r2SCAN + transition-state theory gives H_i in a-In-La-O (In:La = 5:1) (site average) (remark: a learned potential made the glass; not checked against measurements) a log10 of the lowest-barrier hop's rate per second (charge +1, the proton moves to another O, at 100 °C) of 5.1, a log10 of the lowest-barrier hop's rate per second (charge +1, the proton moves to another O, at 250 °C) of 7.4 and a log10 of the lowest-barrier hop's rate per second (charge +1, the proton moves to another O, at 400 °C) of 8.6.
RPBE predicts that migration of the complex of substitutional W and a vacancy on Rh sites along the Σ3 (112) symmetric tilt grain boundary about [11̄0] in CsCl-structured RhAl (remark: not checked against measurements) has a segregation energy from the same defect in bulk RhAl (negative if bound) of -0.65 eV.
r2SCAN+rVV10 predicts that interstitial O at the coincidence interface of Pnma NiSi(010) with two sheets of graphene (area per solute 1.13 nm², commensurate at 4:21 surface cells, twist angle of 12.6°, in-plane strains of 2.4% and 1% in the graphene) (remark: not checked against measurements; an idealized interface, with no sites tried inside the graphene) has a free-surface segregation energy from its most stable form, which pushes one Ni off its site into an interstice, in bulk NiSi (negative if bound) (solute on the NiSi fracture surface) of -3.70 eV.
DFT (r2SCAN) predicts that a Ga atom (bonded to 4 O; 3.88 Å from the defect) at interstitial H (charge +1; as a hydroxyl; nearest metals Ga at 2.3 Å, Ga at 2.6 Å, Ga at 2.7 Å, Ga at 3.1 Å and Ga at 3.3 Å) in amorphous oxide of Ga and Zn in the atomic ratio 2:1 (remark: not checked against measurements; a learned potential made the glass; includes a lasting rearrangement of the glass; without the cell's charged background, about 0.2 eV higher per unit of positive charge; with the core hole its sign may differ) has an initial-state Ga 1s binding-energy shift (relative to its element's mean in the defect-free film) of 0.34 eV and an initial-state Ga 1s binding-energy shift (relative to the same atom without the defect) of 0.27 eV.